Computed values

compound & space group & system & functional & ε$_{zz}$ (z normal to the (001) plane) [%] \\
\hline
tetragonal Li$_2$MgSiS$_4$ & No. 82 & +1% biaxial strain in the (001) plane & hybrid DFT (HSE06) & -1.299 \\
tetragonal TaW$_5$Mo$_4$ & No. 123 & +3% biaxial strain in the (001) plane & DFT (r2SCAN) & -2.183 \\
tetragonal Pd$_2$CuGa & No. 123 & +1.6% biaxial strain in the (001) plane & DFT (r2SCAN) & -2.236 \\
tetragonal BeGa$_2$Te$_4$ & No. 82 & +2% biaxial strain in the (001) plane & hybrid DFT (HSE06) & -1.614 \\
tetragonal Ir$_{12}$Co$_2$Ni & No. 87 & +0.8% biaxial strain in the (001) plane & DFT-PBEsol & -0.747 \\
tetragonal Sc$_2$TiNbGe$_2$ & No. 115 & -3% biaxial strain in the (001) plane & DFT (r2SCAN) & 1.813 \\
InSe & I4/mmm & +1% biaxial strain in the (001) plane & DFT (r2SCAN) & -0.484 \\
scheelite-type barium molybdate & - & -1.5% biaxial strain in the (001) plane & hybrid DFT (HSE06) & 1.529 \\
FeCo2Ni & I-4m2 & -1.6% biaxial strain in the (001) plane & DFT-PBEsol & 1.918 \\
tetragonal ordered Mg$_{0.25}$Zn$_{0.25}$Hg$_{0.5}$Te & No. 121 & +1% biaxial strain in the (001) plane & hybrid DFT (HSE06) & -1.302 \\
tetragonal CaScSb$_2$ & No. 139 & +1.2% biaxial strain in the (001) plane & DFT (r2SCAN) & -0.596 \\
tetragonal ordered WFe$_3$Si$_{0.5}$Ge$_{1.5}$ & No. 107 & +2.4% biaxial strain in the (001) plane & DFT (r2SCAN) & -2.021 \\
tetragonal CoNi$_3$Ge$_2$ & No. 99 & +0.8% biaxial strain in the (001) plane & DFT (r2SCAN) & -0.738 \\
tetragonal MgBeSi$_2$As$_4$ & No. 82 & -1% biaxial strain in the (001) plane & hybrid DFT (HSE06) & 0.932 \\
scheelite-type BaWO4 & I41/a & -2.25% biaxial strain in the (001) plane & DFT (r2SCAN) & 2.441 \\
TiPdSi2 & P4/mmm & -1% biaxial strain in the (001) plane & DFT (r2SCAN) & 1.028 \\